Computed values

1. tetraboron carbide (Cm, #8), nitrogen substituting for carbon, on the 2a site with 4 B neighbours at a mean 1.56 Å: DD-RSH-CAM (remark: this method missed its lab check) upper limit of the stable charge-state range 1 e, lowest thermodynamically stable charge state -1 e